Relaxed structures from a DFT study of H2O adsorbed on Ir(211) precovered with 1.6 (Cp) per nm²

They can include metastable forms and reference structures, such as a clean host or a free molecule. Learned potentials proposed many of the starting structures, and made any amorphous part.

A slab (C15H17Ir120O), relaxed in rev-vdW-DF2 with the first 60 atoms held:
153
Lattice="13.643 0 0 -2.7286 13.3674 0 0 0 25" pbc="T T F"
Ir 6.822 0 6
Ir -0.273 1.337 6
Ir 6.276 2.674 6
Ir -0.819 4.01 6
Ir 5.73 5.347 6
Ir -1.364 6.684 6
Ir 5.184 8.02 6
Ir -1.91 9.357 6
Ir 4.639 10.694 6
Ir -2.456 12.031 6
Ir 2.183 0.446 6.788
Ir 8.732 1.782 6.788
Ir 1.637 3.119 6.788
Ir 8.186 4.456 6.788
Ir 1.091 5.792 6.788
Ir 7.64 7.129 6.788
Ir 0.546 8.466 6.788
Ir 7.094 9.803 6.788
Ir 0 11.139 6.788
Ir 6.549 12.476 6.788
Ir 11.187 0.891 7.575
Ir 4.093 2.228 7.575
Ir 10.642 3.565 7.575
Ir 3.547 4.901 7.575
Ir 10.096 6.238 7.575
Ir 3.002 7.575 7.575
Ir 9.55 8.912 7.575
Ir 2.456 10.248 7.575
Ir 9.004 11.585 7.575
Ir 1.91 12.922 7.575
Ir 0 0 8.363
Ir 6.549 1.337 8.363
Ir -0.546 2.674 8.363
Ir 6.003 4.01 8.363
Ir -1.091 5.347 8.363
Ir 5.457 6.684 8.363
Ir -1.637 8.02 8.363
Ir 4.912 9.357 8.363
Ir -2.183 10.694 8.363
Ir 4.366 12.031 8.363
Ir 9.004 0.446 9.151
Ir 1.91 1.782 9.151
Ir 8.459 3.119 9.151
Ir 1.364 4.456 9.151
Ir 7.913 5.792 9.151
Ir 0.819 7.129 9.151
Ir 7.367 8.466 9.151
Ir 0.273 9.803 9.151
Ir 6.822 11.139 9.151
Ir -0.273 12.476 9.151
Ir 4.366 0.891 9.938
Ir 10.914 2.228 9.938
Ir 3.82 3.565 9.938
Ir 10.369 4.901 9.938
Ir 3.274 6.238 9.938
Ir 9.823 7.575 9.938
Ir 2.729 8.912 9.938
Ir 9.277 10.248 9.938
Ir 2.183 11.585 9.938
Ir 8.732 12.922 9.938
Ir 13.343 1.327 10.733
Ir 6.254 2.666 10.727
Ir 12.797 4.001 10.716
Ir 5.706 5.342 10.716
Ir 12.251 6.676 10.717
Ir 5.158 8.009 10.709
Ir 11.701 9.363 10.724
Ir 4.611 10.699 10.717
Ir 11.165 12.028 10.724
Ir 4.073 13.364 10.727
Ir 1.06 5.785 11.449
Ir 2.162 0.429 11.477
Ir 8.715 1.77 11.479
Ir 1.611 3.103 11.451
Ir 8.161 4.442 11.459
Ir 7.615 7.121 11.453
Ir 0.509 8.468 11.457
Ir 7.064 9.802 11.461
Ir -0.032 11.144 11.483
Ir 6.527 12.484 11.476
Ir 3.549 4.891 12.248
Ir 11.183 0.899 12.288
Ir 4.109 2.207 12.284
Ir 10.646 3.566 12.319
Ir 10.098 6.234 12.274
Ir 3 7.593 12.255
Ir 9.554 8.882 12.293
Ir 2.462 10.267 12.292
Ir 9.011 11.603 12.283
Ir 1.911 12.925 12.285
Ir 0.003 0.003 13.132
Ir 6.553 1.333 13.127
Ir -0.547 2.678 13.136
Ir 5.994 4.011 13.143
Ir -1.085 5.346 13.104
Ir -1.636 8.02 13.098
Ir 4.903 9.358 13.076
Ir 11.458 10.697 13.149
Ir 4.365 12.035 13.134
Ir 5.441 6.688 13.156
Ir 1.874 1.817 13.761
Ir 8.415 3.142 13.766
Ir 1.328 4.454 13.775
Ir 7.848 5.795 13.752
Ir 0.811 7.121 13.776
Ir 7.337 8.459 13.778
Ir 0.268 9.754 13.765
Ir 6.79 11.1 13.766
Ir 8.943 0.422 13.909
Ir -0.334 12.47 13.908
Ir 3.715 3.592 14.493
Ir 3.173 6.196 14.488
Ir 2.662 8.847 14.544
Ir 9.17 10.23 14.493
Ir 4.271 0.92 14.564
Ir 10.818 2.222 14.557
Ir 10.305 4.93 14.558
Ir 9.766 7.609 14.635
Ir 2.1 11.547 14.552
Ir 8.658 12.862 14.564
H 4.833 9.608 15.763
C 9.14 0.445 16.088
C -0.133 12.511 16.093
H -1.314 7.627 16.179
C 11.363 7.136 16.276
H 4.493 8.194 16.304
O 4.145 9.113 16.28
C 3.22 0.475 16.39
C 9.738 1.79 16.37
C 11.198 5.667 16.359
C 0.961 11.524 16.378
C 7.524 12.85 16.39
H 8.141 0.228 16.488
H -1.136 12.306 16.488
C 9.784 5.427 16.591
C 9.138 6.768 16.644
C 2.191 12.225 16.648
C 11.464 0.213 16.66
C 4.627 0.303 16.655
H 2.629 1.319 16.749
C 11.145 1.652 16.655
H 9.115 2.618 16.705
H 12.018 5.022 16.68
C 10.158 7.78 16.724
H 0.746 10.513 16.727
H 7.325 11.842 16.755
H 8.098 6.918 16.929
H 10.064 8.79 17.12
H 5.257 1.031 17.168
H 11.758 2.389 17.176
H 9.376 4.59 17.16
H 3.051 11.794 17.163
H 9.61 13.176 17.171

A slab (C15H17Ir120O), relaxed in rev-vdW-DF2 with the first 60 atoms held:
153
Lattice="13.643 0 0 -2.7286 13.3674 0 0 0 25" pbc="T T F"
Ir 6.822 0 6
Ir -0.273 1.337 6
Ir 6.276 2.674 6
Ir -0.819 4.01 6
Ir 5.73 5.347 6
Ir -1.364 6.684 6
Ir 5.184 8.02 6
Ir -1.91 9.357 6
Ir 4.639 10.694 6
Ir -2.456 12.031 6
Ir 2.183 0.446 6.788
Ir 8.732 1.782 6.788
Ir 1.637 3.119 6.788
Ir 8.186 4.456 6.788
Ir 1.091 5.792 6.788
Ir 7.64 7.129 6.788
Ir 0.546 8.466 6.788
Ir 7.094 9.803 6.788
Ir 0 11.139 6.788
Ir 6.549 12.476 6.788
Ir 11.187 0.891 7.575
Ir 4.093 2.228 7.575
Ir 10.642 3.565 7.575
Ir 3.547 4.901 7.575
Ir 10.096 6.238 7.575
Ir 3.002 7.575 7.575
Ir 9.55 8.912 7.575
Ir 2.456 10.248 7.575
Ir 9.004 11.585 7.575
Ir 1.91 12.922 7.575
Ir 0 0 8.363
Ir 6.549 1.337 8.363
Ir -0.546 2.674 8.363
Ir 6.003 4.01 8.363
Ir -1.091 5.347 8.363
Ir 5.457 6.684 8.363
Ir -1.637 8.02 8.363
Ir 4.912 9.357 8.363
Ir -2.183 10.694 8.363
Ir 4.366 12.031 8.363
Ir 9.004 0.446 9.151
Ir 1.91 1.782 9.151
Ir 8.459 3.119 9.151
Ir 1.364 4.456 9.151
Ir 7.913 5.792 9.151
Ir 0.819 7.129 9.151
Ir 7.367 8.466 9.151
Ir 0.273 9.803 9.151
Ir 6.822 11.139 9.151
Ir -0.273 12.476 9.151
Ir 4.366 0.891 9.938
Ir 10.914 2.228 9.938
Ir 3.82 3.565 9.938
Ir 10.369 4.901 9.938
Ir 3.274 6.238 9.938
Ir 9.823 7.575 9.938
Ir 2.729 8.912 9.938
Ir 9.277 10.248 9.938
Ir 2.183 11.585 9.938
Ir 8.732 12.922 9.938
Ir 13.346 1.337 10.721
Ir 6.248 2.678 10.726
Ir 12.805 4.007 10.722
Ir 5.708 5.342 10.73
Ir 12.254 6.674 10.73
Ir 5.159 8.004 10.718
Ir 11.708 9.353 10.72
Ir 4.606 10.69 10.707
Ir 11.163 12.025 10.717
Ir 4.064 13.365 10.716
Ir 2.158 0.448 11.458
Ir 8.7 1.788 11.454
Ir 1.613 3.121 11.478
Ir 8.161 4.464 11.48
Ir 1.075 5.778 11.476
Ir 7.62 7.109 11.481
Ir 0.527 8.455 11.45
Ir 7.057 9.785 11.46
Ir -0.028 11.134 11.452
Ir 6.513 12.47 11.454
Ir 11.19 0.899 12.248
Ir 9.009 11.574 12.247
Ir 4.102 2.23 12.321
Ir 10.647 3.588 12.283
Ir 3.55 4.891 12.287
Ir 10.099 6.24 12.29
Ir 3.014 7.564 12.298
Ir 9.561 8.89 12.278
Ir 2.447 10.27 12.302
Ir 1.907 12.927 12.274
Ir 6.55 1.338 13.106
Ir 13.083 2.677 13.138
Ir 6.007 4.015 13.137
Ir -1.088 5.355 13.127
Ir 5.46 6.682 13.139
Ir -1.638 8.02 13.127
Ir 4.911 9.367 13.074
Ir 11.457 10.678 13.149
Ir 4.367 12.031 13.099
Ir 10.903 13.357 13.144
Ir -0.336 12.455 13.749
Ir 8.985 0.433 13.777
Ir 1.87 1.744 13.761
Ir 8.442 3.073 13.764
Ir 0.782 7.162 13.759
Ir 7.331 8.501 13.769
Ir 0.26 9.788 13.772
Ir 6.798 11.144 13.786
Ir 1.287 4.44 13.893
Ir 7.861 5.781 13.916
Ir 10.829 2.161 14.496
Ir 2.648 8.898 14.538
Ir 9.173 10.274 14.494
Ir 8.635 12.904 14.492
Ir 4.312 0.847 14.555
Ir 3.718 3.529 14.562
Ir 10.3 4.841 14.563
Ir 3.175 6.236 14.56
Ir 9.734 7.602 14.56
Ir 2.13 11.55 14.64
H 4.937 9.578 15.766
H 4.672 8.078 15.95
C 1.446 4.495 16.068
C 8.071 5.823 16.099
O 4.318 8.957 16.228
H 4.462 12.525 16.239
C 3.379 12.604 16.31
C 5.39 0.53 16.377
C 2.524 3.497 16.359
C 9.167 4.839 16.391
C 2.084 5.817 16.373
C 8.693 7.159 16.39
H 0.439 4.298 16.457
H 7.071 5.616 16.503
C 3.989 0.209 16.585
C 1.176 12.091 16.637
H 5.894 1.442 16.7
H 2.274 2.49 16.689
C 3.759 4.177 16.662
C 10.395 5.547 16.653
C 3.481 5.628 16.671
H 1.497 6.67 16.718
C 10.101 6.99 16.652
C 2.502 11.547 16.74
H 8.952 3.833 16.752
H 8.103 8.001 16.754
H 0.267 11.552 16.899
H 3.28 0.825 17.14
H 2.794 10.581 17.147
H 4.6 3.741 17.203
H 11.262 5.125 17.163
H 4.091 6.326 17.247
H 10.736 7.72 17.154

A slab (C15H17Ir120O), relaxed in rev-vdW-DF2 with the first 60 atoms held:
153
Lattice="13.643 0 0 -2.7286 13.3674 0 0 0 25" pbc="T T F"
Ir 6.822 0 6
Ir -0.273 1.337 6
Ir 6.276 2.674 6
Ir -0.819 4.01 6
Ir 5.73 5.347 6
Ir -1.364 6.684 6
Ir 5.184 8.02 6
Ir -1.91 9.357 6
Ir 4.639 10.694 6
Ir -2.456 12.031 6
Ir 2.183 0.446 6.788
Ir 8.732 1.782 6.788
Ir 1.637 3.119 6.788
Ir 8.186 4.456 6.788
Ir 1.091 5.792 6.788
Ir 7.64 7.129 6.788
Ir 0.546 8.466 6.788
Ir 7.094 9.803 6.788
Ir 0 11.139 6.788
Ir 6.549 12.476 6.788
Ir 11.187 0.891 7.575
Ir 4.093 2.228 7.575
Ir 10.642 3.565 7.575
Ir 3.547 4.901 7.575
Ir 10.096 6.238 7.575
Ir 3.002 7.575 7.575
Ir 9.55 8.912 7.575
Ir 2.456 10.248 7.575
Ir 9.004 11.585 7.575
Ir 1.91 12.922 7.575
Ir 0 0 8.363
Ir 6.549 1.337 8.363
Ir -0.546 2.674 8.363
Ir 6.003 4.01 8.363
Ir -1.091 5.347 8.363
Ir 5.457 6.684 8.363
Ir -1.637 8.02 8.363
Ir 4.912 9.357 8.363
Ir -2.183 10.694 8.363
Ir 4.366 12.031 8.363
Ir 9.004 0.446 9.151
Ir 1.91 1.782 9.151
Ir 8.459 3.119 9.151
Ir 1.364 4.456 9.151
Ir 7.913 5.792 9.151
Ir 0.819 7.129 9.151
Ir 7.367 8.466 9.151
Ir 0.273 9.803 9.151
Ir 6.822 11.139 9.151
Ir -0.273 12.476 9.151
Ir 4.366 0.891 9.938
Ir 10.914 2.228 9.938
Ir 3.82 3.565 9.938
Ir 10.369 4.901 9.938
Ir 3.274 6.238 9.938
Ir 9.823 7.575 9.938
Ir 2.729 8.912 9.938
Ir 9.277 10.248 9.938
Ir 2.183 11.585 9.938
Ir 8.732 12.922 9.938
Ir 13.342 1.341 10.726
Ir 6.254 2.675 10.717
Ir 12.801 4.005 10.731
Ir 5.706 5.338 10.728
Ir 12.253 6.672 10.726
Ir 5.159 8.017 10.719
Ir 11.703 9.347 10.715
Ir 4.615 10.689 10.717
Ir 11.158 12.028 10.717
Ir 4.07 13.363 10.716
Ir 2.152 0.448 11.451
Ir 8.705 1.788 11.488
Ir 1.613 3.124 11.481
Ir 8.169 4.439 11.478
Ir 1.071 5.773 11.477
Ir 7.619 7.119 11.453
Ir 0.511 8.447 11.454
Ir 7.065 9.8 11.451
Ir -0.033 11.134 11.454
Ir 6.525 12.479 11.46
Ir 2.461 10.237 12.245
Ir 11.193 0.894 12.323
Ir 4.099 2.244 12.296
Ir 10.643 3.554 12.287
Ir 3.549 4.902 12.287
Ir 10.105 6.225 12.28
Ir 3.014 7.55 12.278
Ir 9.54 8.938 12.29
Ir 9.004 11.59 12.275
Ir 1.917 12.937 12.259
Ir 0.001 0.002 13.109
Ir 6.545 1.343 13.089
Ir -0.537 2.674 13.136
Ir 6.006 4.014 13.135
Ir -1.085 5.342 13.128
Ir 5.454 6.682 13.123
Ir 11.995 8.022 13.142
Ir 4.903 9.343 13.144
Ir -2.176 10.694 13.092
Ir 4.355 12.022 13.155
Ir 8.972 0.41 13.774
Ir 1.905 1.729 13.764
Ir 7.869 5.816 13.759
Ir 0.777 7.161 13.762
Ir 7.34 8.459 13.771
Ir 0.238 9.796 13.775
Ir 6.763 11.117 13.752
Ir -0.283 12.469 13.776
Ir 8.392 3.119 13.937
Ir 1.305 4.448 13.911
Ir 4.295 0.827 14.545
Ir 9.721 7.552 14.489
Ir 2.619 8.933 14.491
Ir 2.078 11.537 14.485
Ir 10.829 2.198 14.564
Ir 3.741 3.523 14.555
Ir 10.286 4.933 14.556
Ir 3.179 6.266 14.56
Ir 9.239 10.196 14.632
Ir 8.681 12.87 14.562
H 6.519 1.324 15.705
C 8.621 3.208 16.121
C 1.51 4.49 16.094
H -2.038 11.201 16.179
O 5.798 0.976 16.295
C 10.523 11.264 16.278
H 6.004 0.016 16.358
C 9.706 2.207 16.395
C 2.604 3.503 16.382
C 9.272 4.532 16.4
C 2.135 5.823 16.389
C 9.781 12.543 16.366
H 0.508 4.287 16.494
H 7.637 3.039 16.577
C 3.834 4.206 16.649
C 10.678 4.34 16.649
C 8.336 10.705 16.639
C 8.389 12.193 16.591
H 13 0.093 16.699
H 2.39 2.493 16.733
C 10.95 2.891 16.65
C 3.542 5.651 16.652
H 1.544 6.665 16.749
C 9.678 10.189 16.719
H 9.469 1.207 16.756
H 8.696 5.384 16.763
H 7.445 10.147 16.923
H 11.33 5.063 17.141
H 10 9.225 17.11
H 11.81 2.457 17.164
H 4.698 3.778 17.16
H 4.178 6.379 17.156
H 7.676 12.794 17.157
